{"compound": "fourth transition state in the aqueous cleavage of the B-N bond of B(NH2)(OH)-NHB(NH2)2 (a cluster model of boron nitride) by water (helped by H3PO4)", "system": "3 further explicit waters, etchant at 1 mol/L, associative path; at this point: B-N breaks", "method": "ωB97M-V/SMD//B3LYP-D4", "Wiberg bond index (WBI) for the B-N bond to the departing group": 0.17, "IAO atomic charge at the B centre [e]": 0.91, "q_IAO(leaving N) [e]": -0.81}